Calculated properties

1. Mn2Te2Se in R-3m, rhombohedral: r²SCAN+rVV10 manganese 3d occupation number per atom 5.4, centroid of the occupied Mn 3d PDOS (EF = 0) -3.63 eV, tellurium 5s occupation number per atom 1.9, centroid of the occupied Te 5s PDOS (EF = 0) -11.24 eV, tellurium 5p occupation number per atom 4.5, centroid of the occupied Te 5p PDOS (EF = 0) -2.72 eV
2. Ti6MoGa in P-6m2, hexagonal: DFT (r2SCAN) titanium 3d occupation number per atom 2.9, centroid of the occupied Ti 3d PDOS (EF = 0) -1.45 eV, molybdenum 4d occupation number per atom 5.5, centroid of the occupied Mo 4d PDOS (EF = 0) -1.94 eV, gallium 4s occupation number per atom 1.2, centroid of the occupied Ga 4s PDOS (EF = 0) -7.06 eV
3. YAl8 in Pnma, orthorhombic: DFT (r2SCAN) yttrium 4d occupation number per atom 2.4, centroid of the occupied Y 4d PDOS (EF = 0) -2.25 eV, aluminum 3p occupation number per atom 2.1, centroid of the occupied Al 3p PDOS (EF = 0) -3.93 eV
4. Y2MnPt3Si4 in P-4m2, tetragonal: DFT (r2SCAN) yttrium 4d occupation number per atom 2.2, centroid of the occupied Y 4d PDOS (EF = 0) -2.91 eV, manganese 3d occupation number per atom 5.6, centroid of the occupied Mn 3d PDOS (EF = 0) -3.05 eV, platinum 5d occupation number per atom 8.9, centroid of the occupied Pt 5d PDOS (EF = 0) -4.71 eV